First-principles data

r²SCAN gives ordered ZnSe0.8S0.2 in R3m a lattice thermal conductivity in its best direction at 300 K by the Boltzmann equation in r2SCAN of 15.77 W/(m K).
HSE06 predicts that LaPN2 in C2/c has a calculated least direct gap of 2.58 eV.
r2SCAN+rVV10 gives Ru2Zn3Sn2 in Pnma a bulk modulus of 135 GPa.
the Boltzmann equation for a metal (on r2SCAN's electron-phonon coupling, with PBEsol's spin-orbit correction) predicts that HfNbC2 in R-3m has a mean free path of electrons at 300 K in r2SCAN, with any correction for spin-orbit coupling of 5.1 nm, a phonon-limited resistivity at 300 K in r2SCAN, with any correction for spin-orbit coupling of 21.56 μΩ cm, a resistivity at 300 K of a square wire 8 nm wide in r2SCAN, with any correction for spin-orbit coupling of 34.6 μΩ cm, a Drude lifetime of the electrons at 300 K in r2SCAN, with any correction for spin-orbit coupling of 6.7 fs, a ratio of the highest to the lowest resistivity by direction in r2SCAN, with any correction for spin-orbit coupling of 1.14 and a phonon-limited resistivity at 300 K along the best direction in r2SCAN, with any correction for spin-orbit coupling of 19.77 μΩ cm.
r2SCAN+rVV10 predicts that NiVTe2(01-12) surface in P-3m1 has a work function of 4.85 eV.
r²SCAN gives W3Fe3N in Fd-3m a formation energy of -0.05 eV/atom.
r2SCAN+rVV10 predicts that KNO3 phase II has a bulk modulus of 23 GPa.
HSE06 gives CrO2 in Pnma a calculated band gap of 0.76 eV.